Within r²SCAN molecular dynamics, the recoil ejection of Al(OH) from the surface of hydroxylated α-Al2O3(0001), with 5.1 terminal OH and 5.1 bridging OH per nm² (kick along the outward normal to the group Al(OH) as a whole, which has 3 Al-O bonds to the surface and whose Al lies 2.31 Å below the highest atom, 1.37 nm² cell at 0 K, one trajectory after a recoil of 14.98 eV) is found to have a kinetic energy of the Al(OH) along the normal (at 108.79 fs) of 0.63 eV.